Calculated properties

When MoN (P63mc) is calculated with DFT (PBEsol), the lowest zone-center optical phonon frequency (negative if imaginary) is 97.40 cm-1.
When orthorhombic ordered Sn0.5Ge0.5O2 (Cmmm, No. 65) (in the unit cell of TiGeO4) is calculated with MACE-MPA-0 (machine-learned potential), the lowest zone-center optical phonon frequency (negative if imaginary) is 39.86 cm-1.
When tetragonal AlTaO4 (I-4m2, No. 119) is calculated with DFT (PBE), the lowest zone-center optical phonon frequency (negative if imaginary) is 168.2 cm-1, the orientationally averaged electronic relative permittivity ε_r,∞ is 4.414, the directionally averaged long-wavelength refractive index is 2.101 and the extraordinary minus ordinary refractive index is 0.009.
We ran PET-MAD-S 1.6+D3(BJ) (machine-learned potential) on rhombohedral ordered Sc0.5Ga0.5N (R-3m, No. 166) and found that its lowest zone-center optical phonon frequency (negative if imaginary) is 149.4 cm-1.
We ran DFT (PBEsol) on BaSc2TiO6 (Imm2) and found that its lowest zone-center optical phonon frequency (negative if imaginary) is 125.1 cm-1, its orientationally averaged electronic relative permittivity ε_r,∞ is 5.109 and its directionally averaged long-wavelength refractive index is 2.260.
We ran r2SCAN meta-GGA on rock-salt ScN (Fm-3m, No. 225) (biaxial ε_∥ = -3%, (001) plane) and found that its lowest zone-center optical phonon frequency (negative if imaginary) is 218.3 cm-1.
When monoclinic ordered Hf0.5Ti0.5B (P21/m, No. 11) is calculated with DFT-LDA, the lowest zone-center optical phonon frequency (negative if imaginary) is 159.5 cm-1.
We ran PET-OMat-S (machine-learned potential) on cubic TiMoCo4 (F-43m, No. 216) and found that its lowest zone-center optical phonon frequency (negative if imaginary) is -75.22 cm-1.
When hexagonal ordered In0.5Ga0.5Se0.5Te0.5 (P-6m2, No. 187) (under uniaxial strain of +3.6% in the [11-20] direction) is calculated with SevenNet-0+D3(BJ) (machine-learned potential), the lowest zone-center optical phonon frequency (negative if imaginary) is -25.16 cm-1.
When zinc-blende Si0.5Ge0.5 (+3.38% shear deformation between [110] and [001]) is calculated with GFN1-xTB (tight binding), the lowest zone-center optical phonon frequency (negative if imaginary) is 323.7 cm-1.
When B6N5As (R32) is calculated with rVV10, the lowest zone-center optical phonon frequency (negative if imaginary) is -199.7 cm-1.
We ran MACE-MPA-0 (machine-learned potential) on tetragonal SrAl2NbO6 (P4/mmm, No. 123) and found that its lowest zone-center optical phonon frequency (negative if imaginary) is -306.9 cm-1.